Relaxed structures from a DFT study of interstitial Na at the threading mixed (a+c) dislocation in AlN (P63mc)

They can include metastable forms and reference structures, such as a clean host or a free molecule. Learned potentials proposed many of the starting structures, and made any amorphous part.

The defect in the dipole's cell (Al336N336Na, charge +2, net moment 1 μB), relaxed in r2SCAN:
673
Lattice="18.421 -18.8895 1.8583 18.7425 18.8895 -2.6399 0 0 9.9566" pbc="T T T"
N 13.518 11.824 -1.64
N 22.9 11.653 -1.544
Al 27.471 7.252 -1.424
N 16.714 11.734 -1.425
N 19.845 11.685 -1.409
Al 25.931 9.863 -1.279
N 21.595 14.369 -1.268
N 15.457 14.483 -1.296
N 18.559 14.394 -1.221
Al 26.053 4.586 -1.062
Al 24.425 7.212 -1.09
Al 13.484 9.93 -1.14
Al 15.106 7.192 -0.992
Al 22.875 9.87 -1.001
Al 24.467 12.524 -1.021
N 20.411 17.096 -0.95
Al 23.021 4.524 -0.854
Al 18.257 7.203 -0.88
Al 21.362 7.198 -0.913
Al 16.658 9.901 -0.92
Al 19.793 9.882 -0.881
Al 15.153 12.636 -0.884
N 17.335 17.152 -0.911
Al 27.904 2.026 -0.769
Al 16.827 4.508 -0.8
Al 19.948 4.514 -0.776
Al 18.33 12.579 -0.765
Al 21.423 12.564 -0.811
Al 24.823 1.87 -0.693
Al 34.489 0.978 -0.614
Al 31.379 1.215 -0.642
Al 18.667 1.817 -0.589
Al 21.749 1.822 -0.618
Al 29.542 -0.545 -0.514
Al 17.141 15.327 -0.546
Al 20.141 15.282 -0.548
Al 26.575 -0.758 -0.449
N 31.908 4.717 -0.326
Al 18.949 18.017 -0.236
Al 9.441 0.451 -0.069
Al 33.412 3.7 -0.087
N 7.095 4.413 -0.008
Al 6.557 0.779 0.062
Al 3.503 0.869 0.077
Al 13.172 -3.683 0.223
N 28.945 4.706 0.292
N 8.833 7.101 0.309
Al 5.43 3.537 0.396
Al 30.27 -6.096 0.528
N 10.372 4.267 0.482
N 27.418 7.275 0.457
N 10.409 9.928 0.479
N 8.721 -4.665 0.625
Al 8.619 3.428 0.607
Al 30.541 4.038 0.643
N 25.886 9.892 0.606
Al 11.762 -6.37 0.696
Al 7.19 6.203 0.705
N 11.96 7.11 0.664
N 7.172 -7.273 0.784
N 26.037 4.574 0.819
N 24.402 7.217 0.796
N 13.53 9.899 0.78
Al 28.997 6.455 0.868
N 15.126 7.177 0.922
N 22.845 9.89 0.891
N 24.409 12.566 0.867
Al 10.25 -9.014 0.962
Al 10.274 -3.868 0.988
N 32.686 -1.534 1.012
N 13.673 4.407 0.965
N 23.031 4.514 1.038
Al 10.355 6.113 1.049
N 18.265 7.202 1.024
N 21.357 7.2 0.982
Al 27.461 9.029 1.03
N 16.663 9.913 0.989
N 19.777 9.9 1.018
N 15.162 12.678 1.047
N 28.006 1.988 1.125
N 16.849 4.489 1.108
N 19.966 4.503 1.124
N 18.296 12.618 1.141
N 21.377 12.597 1.086
Al 8.744 -6.411 1.194
N 5.835 -4.577 1.167
N 24.863 1.852 1.207
Al 11.925 8.947 1.214
N 29.613 -0.813 1.312
N 34.52 1.047 1.295
N 31.428 1.359 1.268
N 12.498 1.61 1.326
N 15.599 1.76 1.308
N 18.692 1.799 1.313
N 21.779 1.805 1.282
Al 25.968 6.362 1.296
N 20.061 15.322 1.35
Al 32.844 -3.254 1.437
N 26.56 -0.735 1.442
Al 27.603 3.779 1.362
Al 13.551 6.244 1.426
Al 24.404 8.99 1.366
Al 13.576 11.655 1.396
N 17.015 15.363 1.352
N 7.799 -1.968 1.498
N 20.497 -0.906 1.512
N 23.557 -0.887 1.484
Al 12.154 3.433 1.541
Al 22.919 6.309 1.538
Al 15.091 8.982 1.484
Al 22.918 11.65 1.546
N 28.002 -3.266 1.619
N 4.739 -1.835 1.614
N 11.316 -1.333 1.627
N 14.344 -0.997 1.626
N 17.423 -0.92 1.555
Al 24.596 3.652 1.629
Al 16.715 6.299 1.604
Al 19.836 6.304 1.634
Al 18.23 8.996 1.598
Al 21.335 8.984 1.558
Al 16.727 11.691 1.639
N 22.319 -14.392 1.718
N 19.201 -14.346 1.735
Al 7.396 -3.749 1.727
N 19.218 -3.615 1.736
N 22.295 -3.615 1.707
N 25.364 -3.577 1.744
Na 30.223 -3.01 1.69
Al 34.336 -0.748 1.678
Al 15.315 3.575 1.716
Al 21.538 3.612 1.742
Al 19.848 11.673 1.671
N 18.887 18.053 1.66
N 16.16 -3.636 1.85
Al 31.285 -0.437 1.807
N 9.413 0.484 1.793
Al 18.443 3.607 1.77
N 33.371 3.768 1.786
Al 21.581 14.35 1.823
N 16.147 -14.281 1.89
N 20.924 -11.693 1.871
N 24.073 -11.742 1.932
N 19.42 -8.999 1.948
N 22.539 -9.028 1.925
N 17.832 -6.312 1.946
N 20.923 -6.322 1.859
N 24.045 -6.325 1.893
Al 23.36 0.931 1.914
Al 26.477 1.074 1.857
Al 15.506 14.407 1.864
Al 18.535 14.376 1.879
Al 18.847 -17.979 1.972
N 17.828 -11.652 1.967
Al 4.424 -3.644 1.991
N 6.564 0.82 1.951
Al 14.121 0.83 2.004
N 3.519 0.897 1.975
Al 17.187 0.894 1.981
Al 20.268 0.906 1.959
N 16.337 -8.981 2.117
N 25.685 -9.038 2.051
N 27.197 -6.264 2.074
N 13.145 -3.76 2.089
Al 25.129 -1.734 2.145
Al 28.114 -1.485 2.115
Al 29.723 1.843 2.052
Al 33.054 1.99 2.057
Al 20.4 17.074 2.132
Al 20.731 -15.298 2.225
N 14.772 -11.599 2.23
N 14.771 -6.344 2.17
Al 18.994 -1.804 2.192
Al 22.062 -1.796 2.159
Al 11.172 0.52 2.175
Al 17.343 17.132 2.176
Al 17.662 -15.26 2.307
Al 15.934 -1.827 2.271
Al 9.491 -1.493 2.335
Al 6.357 -1.016 2.285
N 5.452 3.573 2.303
Al 22.466 -12.622 2.427
N 13.263 -8.971 2.433
Al 17.72 -4.51 2.438
Al 20.775 -4.512 2.358
Al 23.852 -4.507 2.372
Al 12.895 -1.971 2.387
Al 3.268 -0.922 2.353
N 30.375 3.678 2.408
Al 19.367 -12.584 2.452
Al 20.971 -9.909 2.505
Al 19.389 -7.206 2.51
Al 22.484 -7.222 2.478
N 30.468 -6.109 2.522
Al 26.939 -4.458 2.516
N 8.639 3.44 2.5
Al 16.314 -12.537 2.634
Al 17.891 -9.883 2.609
Al 24.091 -9.94 2.551
Al 25.618 -7.217 2.579
N 11.71 -6.341 2.574
Al 14.708 -4.554 2.64
N 7.218 6.224 2.614
N 11.725 -11.586 2.651
Al 16.335 -7.204 2.678
Al 8.198 1.594 2.656
Al 5.12 1.744 2.667
Al 2.043 1.804 2.678
N 28.952 6.362 2.749
Al 27.235 -9.953 2.755
N 10.199 -8.991 2.844
N 10.142 -3.656 2.76
Al 31.951 4.582 2.791
Al 14.838 -9.846 2.866
Al 28.792 -7.114 2.876
N 27.419 8.985 2.912
Al 13.308 -12.444 3.021
Al 13.291 -7.204 2.996
N 10.414 6.123 2.972
N 8.685 -6.357 3.073
Al 11.7 -4.552 3.092
Al 7.098 4.373 3.054
N 11.973 8.956 3.13
Al 11.785 -9.838 3.25
N 32.399 -3.441 3.179
N 27.523 3.664 3.24
N 25.925 6.311 3.182
N 13.581 6.24 3.337
N 24.369 8.967 3.254
N 13.559 11.775 3.311
Al 10.26 -7.241 3.439
N 12.136 3.448 3.433
Al 29.062 4.64 3.44
N 22.885 6.28 3.431
Al 8.799 7.078 3.368
N 15.098 9.01 3.393
N 22.897 11.655 3.434
Al 31.13 -4.721 3.545
N 24.549 3.593 3.521
N 16.709 6.295 3.508
N 19.814 6.291 3.534
N 18.224 9.005 3.499
N 21.314 8.98 3.453
Al 10.367 9.887 3.532
N 16.721 11.731 3.543
N 7.287 -3.661 3.592
N 34.273 -0.762 3.566
N 15.295 3.559 3.622
N 21.498 3.578 3.64
Al 10.41 4.287 3.566
Al 27.473 7.246 3.557
N 19.84 11.693 3.569
Al 8.841 -4.622 3.746
N 31.32 -0.561 3.673
N 18.413 3.585 3.674
Al 11.941 7.109 3.726
Al 25.932 9.861 3.7
N 21.576 14.373 3.715
N 15.371 14.478 3.732
N 23.325 0.882 3.816
N 26.444 0.955 3.763
N 29.585 1.353 3.847
N 18.501 14.412 3.775
N 18.864 -17.949 3.873
Al 7.219 -7.25 3.883
N 4.341 -3.595 3.881
N 14.095 0.796 3.899
N 17.154 0.861 3.88
N 20.233 0.872 3.86
N 33.031 2.029 3.942
Al 26.058 4.582 3.923
Al 24.427 7.211 3.889
Al 13.501 9.901 3.868
N 25.15 -1.796 4.048
N 28.271 -1.715 4.017
N 11.152 0.551 4.05
Al 13.649 4.444 4.028
Al 15.111 7.184 3.993
Al 22.876 9.871 3.978
Al 24.465 12.523 3.959
N 20.402 17.098 4.031
N 20.744 -15.271 4.127
N 18.962 -1.839 4.091
N 22.048 -1.833 4.059
Al 32.7 -1.605 4.106
Al 23.027 4.52 4.126
Al 18.26 7.202 4.1
Al 21.364 7.198 4.066
Al 16.665 9.898 4.064
Al 19.793 9.886 4.098
Al 15.17 12.617 4.127
N 17.32 17.149 4.072
N 17.66 -15.227 4.203
N 15.896 -1.868 4.167
N 9.431 -1.384 4.236
N 6.293 -0.96 4.187
Al 27.892 2.024 4.221
Al 16.83 4.506 4.18
Al 19.951 4.513 4.203
Al 18.323 12.587 4.221
Al 21.419 12.566 4.17
N 19.361 -12.565 4.348
N 22.478 -12.598 4.329
Al 5.849 -4.597 4.269
N 17.682 -4.542 4.331
N 20.763 -4.535 4.256
N 23.894 -4.525 4.274
N 12.875 -2.027 4.265
N 3.204 -0.876 4.252
Al 24.838 1.852 4.287
N 20.966 -9.901 4.404
N 19.366 -7.216 4.406
N 22.484 -7.225 4.381
N 27.118 -4.454 4.421
Al 29.578 -0.504 4.431
Al 34.518 0.994 4.386
Al 31.444 1.203 4.399
Al 12.499 1.673 4.397
Al 15.583 1.787 4.383
Al 18.671 1.815 4.39
Al 21.757 1.818 4.359
Al 20.107 15.285 4.434
N 16.285 -12.522 4.522
N 17.866 -9.88 4.501
N 24.105 -9.93 4.458
N 25.646 -7.215 4.491
N 14.647 -4.593 4.524
N 8.145 1.66 4.546
Al 17.018 15.332 4.458
Al 17.394 -17.028 4.601
N 16.289 -7.225 4.567
Al 7.747 -2.043 4.6
Al 17.409 -0.898 4.634
Al 20.483 -0.891 4.591
Al 23.562 -0.875 4.567
Al 26.639 -0.808 4.555
N 1.992 1.843 4.576
N 5.075 1.791 4.565
N 27.268 -9.958 4.67
Al 4.714 -1.866 4.695
Al 11.291 -1.213 4.724
Al 14.332 -0.956 4.703
N 31.835 4.647 4.65
Al 18.928 18.012 4.745
Al 19.243 -14.371 4.818
Al 22.344 -14.418 4.793
N 14.787 -9.875 4.753
N 28.843 -7.142 4.789
Al 19.209 -3.6 4.816
Al 22.293 -3.6 4.783
Al 25.413 -3.556 4.824
N 13.228 -12.529 4.901
Al 20.938 -11.702 4.95
N 13.231 -7.24 4.88
Al 20.914 -6.31 4.937
Al 16.161 -3.611 4.936
Al 9.443 0.451 4.909
Al 33.4 3.701 4.894
Al 16.204 -14.313 4.983
Al 24.066 -11.754 5.001
Al 19.428 -8.995 5.03
Al 22.53 -9.024 5
Al 17.835 -6.301 5.03
Al 24.027 -6.314 4.967
N 11.613 -4.635 4.959
Al 6.559 0.78 5.041
N 7.094 4.412 4.969
Al 17.859 -11.663 5.054
N 11.733 -9.881 5.131
Al 25.659 -9.039 5.12
Al 27.174 -6.277 5.142
Al 28.653 -3.489 5.063
Al 3.508 0.87 5.057
Al 16.358 -8.984 5.208
N 30.517 -4.336 5.182
Al 13.173 -3.684 5.202
Al 14.81 -11.639 5.33
N 10.2 -7.28 5.317
Al 14.791 -6.324 5.266
N 28.957 4.65 5.298
N 8.829 7.093 5.285
Al 5.43 3.536 5.375
N 27.423 7.257 5.433
N 10.395 9.9 5.446
Al 13.304 -8.984 5.53
N 10.373 4.267 5.461
N 8.719 -4.666 5.605
Al 8.62 3.428 5.585
N 11.961 7.113 5.643
N 25.89 9.886 5.584
Al 11.762 -6.371 5.675
Al 30.346 -6.246 5.652
Al 30.519 3.899 5.721
Al 7.187 6.2 5.683
Al 11.778 -11.618 5.753
N 7.171 -7.274 5.763
N 26.044 4.558 5.802
N 24.406 7.211 5.775
N 13.52 9.937 5.78
N 24.41 12.563 5.845
Al 10.25 -9.016 5.943
N 13.673 4.409 5.944
Al 28.999 6.419 5.85
N 15.124 7.187 5.904
N 22.847 9.888 5.869
Al 10.273 -3.869 5.967
N 32.657 -1.615 5.98
N 23.034 4.508 6.017
Al 10.355 6.114 6.028
N 18.266 7.203 6.002
N 21.359 7.198 5.96
Al 27.463 9.016 6.007
N 16.666 9.917 5.969
N 19.779 9.899 5.996
N 15.161 12.649 6.025
N 5.828 -4.576 6.147
N 27.941 1.947 6.094
N 16.849 4.491 6.087
N 19.967 4.503 6.102
N 18.292 12.611 6.122
N 21.376 12.595 6.065
Al 8.744 -6.412 6.173
Al 32.295 -3.435 6.214
N 24.862 1.826 6.184
Al 11.925 8.956 6.195
N 29.554 -0.563 6.304
N 34.505 1.021 6.288
N 31.446 1.324 6.273
N 12.498 1.61 6.304
N 15.6 1.761 6.286
N 18.693 1.799 6.291
N 21.78 1.801 6.26
Al 25.971 6.35 6.275
Al 24.406 8.986 6.343
N 16.938 15.347 6.347
N 20.038 15.32 6.328
N 26.633 -0.829 6.435
Al 27.599 3.738 6.364
Al 13.551 6.248 6.405
Al 13.516 11.76 6.403
N 17.339 -16.998 6.499
N 7.797 -1.968 6.477
N 17.425 -0.92 6.533
N 20.504 -0.908 6.49
N 23.579 -0.897 6.463
Al 12.154 3.435 6.519
Al 22.921 6.305 6.515
Al 15.081 9.006 6.46
Al 21.335 8.983 6.536
Al 22.918 11.649 6.524
N 4.734 -1.835 6.594
N 11.317 -1.333 6.606
N 14.345 -0.997 6.604
Al 24.598 3.636 6.604
Al 16.713 6.304 6.582
Al 19.836 6.304 6.612
Al 18.228 8.999 6.576
Al 16.711 11.704 6.62
Al 19.845 11.674 6.65
N 18.863 18.045 6.64
N 22.319 -14.392 6.696
N 19.2 -14.344 6.714
Al 7.391 -3.749 6.706
N 19.223 -3.617 6.713
N 22.31 -3.618 6.682
N 25.418 -3.59 6.712
Al 34.284 -0.803 6.659
Al 15.315 3.576 6.694
Al 18.443 3.608 6.748
Al 21.538 3.609 6.719
Al 15.296 14.436 6.731
N 20.922 -11.693 6.849
N 20.924 -6.323 6.837
N 16.161 -3.637 6.828
Al 31.303 -0.547 6.788
N 9.412 0.484 6.77
Al 26.456 1.006 6.838
N 33.374 3.774 6.762
Al 18.487 14.378 6.834
Al 21.568 14.352 6.796
N 16.136 -14.282 6.869
N 17.822 -11.654 6.945
N 24.071 -11.744 6.909
N 19.418 -8.999 6.926
N 22.537 -9.028 6.903
N 17.83 -6.315 6.924
N 24.048 -6.329 6.871
N 6.564 0.819 6.93
Al 20.268 0.905 6.937
Al 23.356 0.921 6.894
Al 29.574 1.357 6.894
Al 18.859 -17.974 6.955
N 25.681 -9.042 7.029
N 27.199 -6.3 7.038
Al 4.413 -3.643 6.971
N 28.593 -3.49 6.954
Al 14.122 0.83 6.982
N 3.517 0.896 6.955
Al 17.187 0.894 6.959
Al 33.041 1.992 7.049
N 16.33 -8.989 7.096
N 14.769 -6.346 7.149
N 13.145 -3.761 7.067
Al 22.071 -1.8 7.134
Al 25.152 -1.761 7.128
Al 28.238 -1.618 7.11
Al 17.302 17.117 7.133
Al 20.384 17.071 7.104
Al 20.731 -15.296 7.204
N 14.752 -11.622 7.212
Al 15.935 -1.828 7.249
Al 18.997 -1.805 7.169
Al 11.172 0.52 7.154
Al 17.66 -15.255 7.288
Al 20.783 -4.512 7.334
Al 23.879 -4.505 7.34
Al 9.489 -1.491 7.312
Al 6.354 -1.016 7.264
Al 3.26 -0.923 7.333
N 5.451 3.572 7.281
Al 19.365 -12.583 7.43
Al 22.465 -12.622 7.405
N 13.258 -8.978 7.412
Al 17.722 -4.511 7.416
Al 27.003 -4.453 7.42
Al 12.895 -1.972 7.365
Al 20.969 -9.909 7.483
Al 24.088 -9.942 7.53
Al 19.389 -7.206 7.489
Al 22.484 -7.221 7.457
N 30.39 -6.205 7.515
N 8.638 3.439 7.478
N 30.409 3.718 7.488
Al 16.309 -12.539 7.616
N 11.714 -11.602 7.628
Al 17.889 -9.884 7.587
Al 25.616 -7.216 7.564
N 11.709 -6.344 7.553
Al 14.709 -4.556 7.618
Al 8.197 1.593 7.634
Al 5.118 1.743 7.646
N 7.216 6.221 7.592
Al 27.228 -9.965 7.733
Al 16.333 -7.208 7.657
N 10.142 -3.657 7.739
Al 2.039 1.802 7.657
N 28.947 6.38 7.725
Al 14.829 -9.859 7.843
N 10.199 -8.996 7.823
Al 31.963 4.62 7.773
Al 28.757 -7.162 7.876
N 10.412 6.122 7.95
N 27.417 8.989 7.889
Al 13.28 -12.488 7.996
Al 13.289 -7.21 7.975
Al 30.33 -4.344 8.037
Al 7.098 4.371 8.033
N 8.685 -6.36 8.051
Al 11.7 -4.554 8.07
N 32.154 -3.494 8.079
N 11.96 8.96 8.111
Al 11.782 -9.851 8.23
N 27.516 3.667 8.227
N 25.924 6.315 8.16
N 24.369 8.968 8.231
N 13.578 6.242 8.315
Al 8.797 7.076 8.347
Al 10.26 -7.246 8.417
N 12.135 3.448 8.411
Al 29.057 4.646 8.388
N 22.883 6.282 8.409
N 15.088 9.023 8.369
N 21.314 8.978 8.431
N 34.218 -0.793 8.547
N 24.54 3.601 8.494
Al 10.41 4.287 8.543
N 16.706 6.299 8.486
N 19.811 6.292 8.512
N 18.221 9.006 8.479
Al 10.353 9.891 8.516
N 7.285 -3.662 8.571
N 15.293 3.56 8.6
N 21.493 3.58 8.618
Al 8.839 -4.624 8.723
N 31.284 -0.582 8.655
N 26.414 0.984 8.739
N 18.409 3.587 8.651
Al 11.938 7.113 8.701
N 20.226 0.873 8.838
N 23.312 0.888 8.796
N 29.531 1.282 8.779
N 18.86 -17.952 8.854
Al 7.22 -7.255 8.861
N 4.335 -3.597 8.86
N 14.094 0.797 8.877
N 17.151 0.862 8.858
N 33.009 2.032 8.929
N 22.027 -1.833 9.034
N 25.105 -1.793 9.029
Al 32.618 -1.698 9.027
N 28.149 -1.634 8.971
N 11.15 0.552 9.028
Al 13.648 4.446 9.005
N 20.743 -15.273 9.105
N 15.892 -1.867 9.144
N 18.954 -1.839 9.068
N 17.66 -15.233 9.182
Al 5.845 -4.598 9.245
N 20.742 -4.537 9.232
N 23.827 -4.531 9.243
N 12.874 -2.027 9.243
N 9.43 -1.384 9.213
N 6.289 -0.961 9.165
N 3.194 -0.878 9.231
N 19.362 -12.568 9.326
N 22.476 -12.6 9.307
N 17.675 -4.541 9.308
N 26.883 -4.503 9.292
N 20.963 -9.904 9.382
N 24.1 -9.936 9.436
N 19.362 -7.218 9.384
N 22.471 -7.232 9.36
Al 12.498 1.674 9.375
Al 15.581 1.789 9.361
N 16.291 -12.52 9.501
N 17.867 -9.88 9.479
N 16.289 -7.222 9.545
N 25.619 -7.231 9.475
N 14.645 -4.592 9.501
Al 23.534 -0.869 9.543
N 8.143 1.66 9.524
N 5.071 1.79 9.544
Al 17.382 -17.039 9.58
Al 7.745 -2.044 9.577
Al 17.404 -0.896 9.612
Al 20.472 -0.888 9.569
N 1.985 1.84 9.555
N 27.259 -9.968 9.65
N 14.792 -9.864 9.728
Al 28.313 -3.417 9.744
Al 4.708 -1.867 9.671
Al 11.289 -1.212 9.701
Al 14.33 -0.955 9.681
Al 19.243 -14.374 9.796
Al 22.343 -14.42 9.771
N 28.777 -7.173 9.786
N 29.941 -4.361 9.833
Al 19.199 -3.599 9.794
Al 22.262 -3.599 9.759
Al 25.327 -3.566 9.784
N 13.242 -12.499 9.871
Al 20.938 -11.705 9.928
N 13.231 -7.237 9.858
Al 20.908 -6.31 9.914
Al 24.01 -6.314 9.939
N 11.614 -4.635 9.937
Al 16.157 -3.61 9.914
Al 16.207 -14.312 9.96
Al 24.065 -11.757 9.979
Al 17.863 -11.662 10.032
Al 19.428 -8.996 10.008
Al 22.527 -9.027 9.978
Al 17.833 -6.299 10.008
N 11.735 -9.875 10.11
Al 25.653 -9.044 10.095
Al 27.131 -6.251 10.104
Al 16.362 -8.979 10.184
Al 14.791 -6.322 10.243
Al 14.818 -11.626 10.302
N 10.201 -7.278 10.295
Al 13.306 -8.981 10.506
Al 11.78 -11.614 10.725
N 17.324 -17.006 11.475
